Formula  Space group  Theory  Remark  Energy relative to zinc blende [meV per atom]
GaP (gallium phosphide)  R-3m  PBE  doubtful: it includes the strain energy of another functional's geometry  120.5
wurtzite AlSb  P63mc  LDA  -  3.38